clean Si(100)-p(2×2) with buckled dimers, N atom (bonded to H and 2 C) of intact adsorbed pyrrole, at a coverage of 0.85/nm² by HSE06 ΔSCF on r²SCAN+rVV10 geometries => core-level N 1s binding energy (from the vacuum level of the adsorbate-free surface, calibrated to one measured line) 403.61 eV
amorphous In-Zn-O with In:Zn = 1:1, In atom (bonded to 6 O at 2.10 to 2.28 Å), defect-free, melt-quenched sample 1 by r2SCAN meta-GGA (remark: such values missed their lab check, which had only other elements; a learned potential made the glass; the sign means little, as η is near 1) => quadrupole coupling C_Q of ¹¹⁵In 178 MHz, field-gradient asymmetry η 0.93
gas-phase reaction SiCl(CH3)3 → C2H6 + SiClCH3 by PBE0-D3(BJ) (remark: not checked against measurements) => reaction enthalpy at 298 K 255.5 kJ/mol, reaction entropy at 298 K and 1 bar 162 J/(mol K)
the gas-phase dissociative electron attachment e⁻ + BBr3(SMe2) → BBr3⁻ + Me2S by CCSD(T)//ωB97X-D3(BJ) (remark: not checked against measurements) => thermochemical threshold energy at 0 K -0.07 eV
Hf/N-terminated HfN(100) with adsorbed CH3NH2 by RPBE//rev-vdW-DF2 (remark: the same calculation in rev-vdW-DF2 missed its lab check; the program warned about an electronic state) => adsorption energy (negative if bound) -0.56 eV, formation energy (against CH4(g), NH3(g) and H2(g)) 0.60 eV
gaseous MnCl, name: manganese monochloride by binary-encounter-Bethe (BEB) theory on Hartree-Fock orbitals with an ωB97M-V threshold (remark: not checked against measurements; Hartree-Fock's electronic state may differ from DFT's) => total electron-impact ionization cross section at 50 eV 7.00 Å², total electron-impact ionization cross section at 70 eV 7.10 Å², total electron-impact ionization cross section at 100 eV 6.76 Å², total electron-impact ionization cross section at 200 eV 5.33 Å², total electron-impact ionization cross section at 500 eV 3.20 Å², total electron-impact ionization cross section at 1000 eV 1.97 Å²
α-cristobalite SiO2 cut along the (101) plane and hydroxylated to 4.9 Q³ Si–OH groups per nm², etch step (*O)3SiH + HF(g) + H2O(g) → (*O)3SiF + H2(g) + H2O(g) (HF replacing H, with H2O as the proton's relay), 1.63 nm² surface cell by r²SCAN+rVV10 (remark: so low a frequency is only rough) => lower bound on the transition state's imaginary frequency 147 cm-1
4-atom Cu cluster on Ru(0001), with a full layer of H in fcc hollows, putative global minimum, unreacted with the surface by RPBE (remark: the same calculation in r2SCAN+rVV10 missed its lab check; rests on an intact structure that is metastable against reacting with the surface) => binding energy per atom against isolated adatoms (positive if bound) 0.44 eV, energy to detach one atom as an isolated adatom 0.65 eV, energy per atom relative to the bulk metal 0.71 eV, binding energy per atom against free atoms (positive if bound) 2.33 eV, energy to split into adsorbed clusters of 2 and 2 atoms 1.18 eV
low-density a-InGaZnO4 (ρ = 4.75 g/cm³), O atom (bonded to 1 In and 2 Ga; 2.02 Å from the defect) at an O vacancy (charge +2; the missing O was bonded to 1 In and 2 Ga; nearest metals In at 2.0 Å, Ga at 2.7 Å, Ga at 3.0 Å, Ga at 3.2 Å and Ga at 3.7 Å) by r2SCAN meta-GGA (remark: not checked against measurements; a learned potential made the glass; includes a lasting rearrangement of the glass; without the cell's charged background, about 0.2 eV higher per unit of positive charge; with the core hole its sign may differ) => initial-state O 1s binding-energy shift (relative to its element's mean in the defect-free film) 0.31 eV, initial-state O 1s binding-energy shift (relative to the same atom without the defect) 0.44 eV
4H-SiC (P63mc), P on Si's site next to interstitial H, in its lowest form at each charge by HSE06 hybrid DFT (remark: the pair may not be bound; its two charges lie on unlike sites or axes; not checked against measurements) => transition level above the valence band top at a hydrostatic volume change of -1.5% (+2/0) 1.346 eV, transition level above the valence band top at a hydrostatic volume change of +1.5% (+2/0) 1.339 eV, transition level above the valence band top at -2% biaxial strain in the (001) plane (+2/0) 1.259 eV, transition level above the valence band top at -1% strain under uniaxial stress along [100] in the most favourable orientation (+2/0) 1.281 eV, transition level above the valence band top at +1% strain under uniaxial stress along [100] in the most favourable orientation (+2/0) 1.316 eV
wurtzite AlN doped with 33.3% Gd on the cation sites, (0001) film, ε_xx = ε_yy = -2%, single SQS cell (Al32Gd16N48) by r2SCAN meta-GGA (remark: the same calculation in r2SCAN+rVV10 missed its lab check) => electromechanical coupling kt² 4.9 %
the reaction CH3N(CH)CH2CN(CH2)CH3* → CH3N(CH)CH2CN(CH)CH3* + H* on Co(0001) by harmonic transition-state theory on r²SCAN+rVV10//rev-vdW-DF2 (remark: the same calculation in rev-vdW-DF2 missed its lab check on barriers; its magnetic state may differ from rev-vdW-DF2's; the program warned about an electronic state) => log10 of the forward rate constant in s⁻¹ (200 °C) 5.9, log10 of the forward rate constant in s⁻¹ (300 °C) 7.2, log10 of the forward rate constant in s⁻¹ (400 °C) 8.1, log10 of the backward rate constant in s⁻¹ (300 °C, per site at unit coverages) 6.7